Tl2TcBr2Cl4 in I4/mmm, #139
functional: r2SCAN+rVV10
largest spin moment within a sphere: 2.03 μB

SrO in P63/mmc, #194
functional: r2SCAN shifted to the HSE06 gap
onset of direct absorption at 1 per μm: 4.85 eV
calculated onset above band gap: 0.16 eV
onset of direct absorption at 10 per μm: 5.23 eV
direct absorption at 589 nm: 0.00 per μm
efficiency of an ideal solar cell 0.5 μm thick by direct absorption: 0.0 %